First-principles data

We ran optB86b-vdW on a bilayer of H-MoSeTe (Se-Mo-Te from the bottom) on H-MoSeTe (Te-Mo-Se from the bottom) sliding from AbA BcB to AbA CaC stacking (bottom-up stacking notation, uppercase anions) (remark: the same calculation in r2SCAN+rVV10 missed its lab check; sensitive to the choice of valence shells) and found that its shear domain wall width (Frenkel-Kontorova model) is 3.48 nm.

We ran optB86b-vdW on a bilayer of SnSSe (S-Sn-Se from the bottom) on SnSSe (Se-Sn-S from the bottom) sliding from AcB CaB to AcB AbC stacking (bottom-up stacking notation, uppercase anions) (remark: the same calculation in r2SCAN+rVV10 missed its lab check; sensitive to the choice of valence shells) and found that its shear domain wall width (Frenkel-Kontorova model) is 3.20 nm.